Simulation summary

- cleavage of SiH₃CH₃* into SiH₂CH₃* + H* on a TaSi₂(101̄2) slab terminated by Si and pre-covered by 3.9 N(CH₃)₂ per nm², periodic surface cell of 1.53 square nanometres: RPBE//rev-vdW-DF2 (remark: not checked against measurements; an adsorbed state may be short-lived; the surface itself rearranges) reaction energy (each species adsorbed separately) -0.16 eV
- short-circuited Mo(110)/wurtzite Al₀.₆₇Sc₀.₃₃N(0001)/Mo(110) capacitor, 8 cation planes thick, ordered alloy with zigzag chains of the rarer cation, bcc Mo strained to fit the film, abrupt single-domain model, with Sc in place of all the outermost cations at its top interface, polarized away from the top interface: TASK on r²SCAN+rVV10 geometries (remark: not checked against measurements; carriers spilled into the film in r2SCAN+rVV10, so barriers and fields reflect a pinned band edge, not the interface) shift of the top interface's electron barrier from the stoichiometric interface's -1.79 eV
- bilayer of PtSSe (S-Pt-Se from the bottom) midway between AbC AbC and AbC BcA stacking, stacking listed bottom to top, anions in uppercase: optB86b-vdW (remark: not checked against measurements; sensitive to the choice of valence shells) energy relative to AbC AbC stacking 55.29 meV per unit cell, interlayer spacing between the facing atomic planes 3.003 Å
- amorphous indium-zinc oxide (2:1 In:Zn), O atom (bonded to 2 In and 1 Zn at 1.94 to 2.09 Å), pristine structure from quench run 5: LAK on r²SCAN geometries (remark: such values missed their lab check; a learned potential made the glass; the sign means little, as η is near 1) quadrupole coupling C_Q of ¹⁷O -4.06 MHz
- β-Ga₂O₃, (In_Ga–v_Ga) defect complex, charge -1, spin 1, on the Ga site with 4 O at a mean 1.84 Å and the Ga site with 6 O at a mean 2.00 Å, about Cs symmetry, nucleus: Ga with 6 O at 1.91 to 2.09 Å, 1.98 Å from the atom with the most spin, mean of 2 alike: DFT-HSE06 (remark: the isotropic part lacks core polarization) principal ⁶⁹Ga hyperfine value (smallest in size) -42.0 MHz, principal ⁶⁹Ga hyperfine value (middle in size) -42.3 MHz, principal ⁶⁹Ga hyperfine value (largest in size) -42.8 MHz
- (MeCp)Rh(chd) + CH₃OH gas-phase protolysis to Rh(CH₃O)(chd) + MeCpH, MeCpH: 1-methylcyclopentadiene, chd: 1,3-cyclohexadiene: transition-state theory with Eckart tunneling on PBE0-D3(BJ)//ωB97X-D3(BJ) (remark: the same calculation in ωB97M-V missed its lab check on rates) log10 of the rate constant in cm³ molecule⁻¹ s⁻¹ (100 °C, high-pressure limit) -32.3, log10 of the rate constant in cm³ molecule⁻¹ s⁻¹ (200 °C, high-pressure limit) -27.9, log10 of the rate constant in cm³ molecule⁻¹ s⁻¹ (300 °C, high-pressure limit) -25.4, log10 of the rate constant in cm³ molecule⁻¹ s⁻¹ (400 °C, high-pressure limit) -23.6
- bare Cu2O(111), O atom (in C4H10AlO; bonded to C and Al) of reacted AlMe2(OiPr) (split into C4H10AlO (on Cu and O) and CH3 (on O)), coverage 0.81 per nm²: PBEsol ΔSCF on r²SCAN+rVV10 geometries (remark: not checked against measurements; another termination may be more stable; the surface is metastable, as it has a lower form; includes a rearrangement of the slab; other products may be lower) core-level O 1s binding-energy shift (relative to O bonded to C and Al in gaseous AlMe2(OiPr)) -0.71 eV
- TiRuP [P-62m]: DFT-HSE06 (remark: not checked against measurements; the lattice has imaginary phonons at 295 K in one or more functionals) product ρλ of resistivity and mean free path (constant mean free path, along a) 27.2 ×10⁻¹⁶ Ω m², product ρλ of resistivity and mean free path (constant mean free path, along c) 13.6 ×10⁻¹⁶ Ω m², product ρλ of resistivity and mean free path (constant mean free path, averaged over directions) 20.4 ×10⁻¹⁶ Ω m²
- amorphous In-Ga-Zn oxide (In:Ga:Zn = 2:1:1), Zn atom (bonded to 4 O at 1.95 to 2.05 Å), defect-free, quenched sample 8: LAK on r²SCAN geometries (remark: such values missed their lab check; a learned potential made the glass) quadrupole coupling C_Q of ⁶⁷Zn 22.2 MHz
- 4H-SiC, (Al_Si–Be_Si) defect complex, 4H polytype, charge -1, spin 1, on the hexagonal site of Si and the hexagonal site of Si, about C1 symmetry, nucleus: Be with 3 C at 1.78 to 1.90 Å, part of the defect, 2.19 Å from the atom with the most spin: r²SCAN on HSE06 geometries (remark: the ground state is unsure) isotropic ⁹Be hyperfine coupling a 4.63 MHz, axial ⁹Be hyperfine coupling b (A∥ = a + 2b) 0.66 MHz, net spin on the atom (in its Voronoi cell) 0.097 electrons
- monoclinic (P21/c) ZrO2, clamped to the polar phase's (101) plane at +2% biaxial strain, in its own lowest orientation: DFT (LDA) (remark: not checked against measurements) energy relative to the polar Pca21 film 13.2 meV per formula unit
- an O vacancy with added H and OH near the interface of SiO2 on the polar faces of 4H-SiC, 0.9 Å into the amorphous SiO2 from interface 1, the Si face, (0001), of 4H-SiC against SiO2: DFT-HSE06 (remark: one site in one model; one charge is only metastable; a lower structure may be missing; this method missed its lab check) transition level above valence band of 4H-SiC (0/-1) 3.62 eV, transition level above valence band of 4H-SiC (0/-2) 3.59 eV, transition level above valence band of 4H-SiC (-1/-2) 3.55 eV